DFT results

1. Cl in place of one Ru atom 3.9 Å below the stepped Ru(10-15) surface: BEEF-vdW on rescaled rev-vdW-DF2 geometries (remark: the same calculation in rev-vdW-DF2 missed its lab check on pure metals) substitution energy (Cl taken from gaseous HCl minus ½ H2, Ru returned to solid Ru) 4.40 eV
2. Si₀.₅Ge₀.₅(100)-2×1 with 1 ML of H (one on every dimer atom), C atom (in C5H13AlO; bonded to H, O and 2 C) of reacted AlMe2(OiPr) (inserted into a surface Ge-Si bond), adsorbed at a surface density of 0.82 × 10¹⁴ per cm²: r2SCAN ΔSCF on r2SCAN+rVV10 geometries (remark: not checked against measurements; one random arrangement of the alloy; other products may be lower) initial-state part of the C 1s shift (relative to C bonded to H, O and 2 C in gaseous AlMe2(OiPr)) 1.56 eV
3. a free-standing (-111) film of 5 cation layers cut from monoclinic (P21/c) ZrO2, with 4 × (O added as a peroxide) on each face per 44 Å² cell: r2SCAN+rVV10 (remark: not checked against measurements) mean bond length of peroxide O bound to 2 cations (at the surface) 2.17 Å, mean Bader charge of peroxide O bound to 2 cations (at the surface) -0.65 e, mean bond length of peroxide O bound to 3 cations (at the surface) 2.23 Å, mean Bader charge of peroxide O bound to 3 cations (at the surface) -0.74 e
4. pair of neutral Mn and Nb atoms in vacuum, lowest-energy electronic solution found, head-on encounter, energy as E_CM: scalar-relativistic CCSD(T) (remark: not checked against measurements; less sure, as one determinant describes the pair poorly) distance of closest approach (at 1 eV) 1.553 Å, distance of closest approach (at 3 eV) 1.477 Å, distance of closest approach (at 10 eV) 1.354 Å, distance of closest approach (at 30 eV) 1.197 Å
5. oxygen interstitial in melt-quenched amorphous InGaZnO₄ (3 K/ps), at a site where it rests at charge 0 as a peroxide ion, with O bonded to Ga at 1.89 Å, In at 2.19 Å, and O bonded to Zn at 1.96 Å, In at 2.25 Å, Ga at 2.33 Å: DFT (r2SCAN) (remark: a learned potential made the glass; not checked against measurements, and a related check on crystals missed; one site in one model) transition level above valence band (0/-2) 0.51 eV
6. wurtzite-type ZnO with calcium substituted on 16.7% of the cation sites, zero pressure, one Zn₄₀Ca₈O₄₈ SQS: DFT (LDA) (remark: the same calculation in r2SCAN+rVV10 missed its lab check) optical permittivity perpendicular to c 4.49, optical permittivity along c 4.55
7. the gas-phase reaction WHCl5 → WCl5 + H: ωB97M(2)//PBE0-D3(BJ) (remark: not checked against measurements; spin-orbit coupling is treated only roughly) bond dissociation enthalpy at 298 K 139.9 kJ/mol
8. gas-phase dissociative electron attachment e⁻ + Mo(NtBu)Me → MoMe⁻ + NtBu: PBE0-D3(BJ)//ωB97X-D3(BJ) (remark: not checked against measurements) thermochemical threshold energy at 0 K 3.66 eV
9. gaseous Te(OMe)2, name: dimethoxotellurium: ωB97M-V without VV10//ωB97X-D3(BJ) dipole moment 0.04 D
10. gas-phase reaction Te(tBu)2 + NH3 → Te(tBu)(NH2) + isobutane: transition-state theory on ωB97M(2)//PBE0-D3(BJ) (remark: not checked against measurements; the barrier from the reactants' complex may be much higher) log10 of the rate per molecule in s⁻¹ under 100 Pa of the co-reactant (200 °C) -24.6, log10 of the rate per molecule in s⁻¹ under 100 Pa of the co-reactant (300 °C) -19.8, log10 of the rate per molecule in s⁻¹ under 100 Pa of the co-reactant (400 °C) -16.5
11. amorphous WO3 with 4.1 OH per nm² (a model of tungsten's native oxide), inhibitor layer of acetic acid (bound by AcOH + OH* → C2H3O2* + H2O), 1.46 nm² cell: optB88-vdW//r2SCAN+rVV10 (remark: r2SCAN+rVV10 missed its lab check on layers' densities and losses; another form might fill its gaps; one patch of a glass that a learned potential made) saturation coverage (until sites run out or further molecules gain over 0.5 eV less than the first) 3.4 molecules per nm²
12. polar orthorhombic (Pca21) HfO2 with Ti on 18.8% of the cation sites, stress-free, one quasi-random Hf26Ti6O64 cell, single domain, axis 1 the long one and 3 along the polarization as counted from fluorite: hybrid DFT (HSE06) (remark: not checked against measurements) piezoelectric constant e31 -5.57 C/m², piezoelectric constant e32 -2.86 C/m², piezoelectric constant e15 -1.12 C/m², piezoelectric constant e24 0.18 C/m²